First-principles data

bare Co(0001), ordered monolayer of the thiol C11H22S (R-SH → RS* + ½ H2, R = undec-10-enyl), 4.76 molecules per nm², 1 per cell
functional: rev-vdW-DF2
remark: not checked against measurements; uncertain by about 0.2 μB
spin moment change Δms of the FM slab on coating: -0.7 μB per molecule